Calculated properties

Crystal  Theory  Remark  Segregation energy from its most stable site in bulk Ru (negative if bound) [eV]
Sc diffusion along the (11-22)[1-100] symmetric tilt grain boundary in hcp Ru  RPBE  the same calculation in r2SCAN missed its lab check  -0.51